Calculated properties

Q: What does DFT (PBE) give for Mn substituting for Co in C15 TaCo2 (Fd-3m) (1 in 16)?
A: The density of states within about 0.4 eV of the Fermi level is 1.405 states/eV per atom, the spin polarisation near the Fermi level is -11.64 % and the largest spin moment on one atom is 1.770 μB.

Q: What does DFT-LDA give for Al2In2Sb3N (Cmm2) (remark: doubtful)?
A: The density of states within about 0.4 eV of the Fermi level is 0.242 states/eV per atom.

Task: estimate the revTPSS result for La2Pd4Ga3Al3 (P6/mmm).
Answer: density of states within about 0.4 eV of the Fermi level 0.433 states/eV per atom

Task: estimate the PBE+D3(BJ) result for $\mathrm{Sn_{Pt}}$ (next to 6 Se) in Pt$_{3}$S$_{2}$Se$_{4}$ (P$\bar{3}$m1, No. 164) (substituted fraction x = 1/12).
Answer: density of states within about 0.4 eV of the Fermi level 0.210 states/eV per atom